r2SCAN meta-GGA gives an O atom (bonded to 1 In and 2 Ga; 1.86 Å from the defect) at interstitial H (charge +1; as a hydroxyl; nearest metals Ga at 2.6 Å, In at 2.6 Å, Ga at 2.7 Å, In at 2.8 Å and In at 3.0 Å) in amorphous In-Ga-Zn oxide (In:Ga:Zn = 2:3:1) (remark: not checked against measurements; a learned potential made the glass; without the cell's charged background, about 0.2 eV higher per unit of positive charge; with the core hole its sign may differ) an initial-state O 1s binding-energy shift (relative to its element's mean in the defect-free film) of 0.37 eV and an initial-state O 1s binding-energy shift (relative to the same atom without the defect) of 0.09 eV.
B3LYP-D4/C-PCM gives the Si(GeH3)2F–H species in the aqueous phase (pre-attack state, target bond denoted by the dash) a Si-H distance (bond to the leaving group) of 1.486 Å.